DFT results

1. Sc4SbS2 in Cmcm, -4.5% biaxial strain in the (001) plane: r2SCAN meta-GGA distance from Sb to its farthest first-shell neighbor 2.903 angstrom, relative change in the (001) interplanar spacing 4.593 %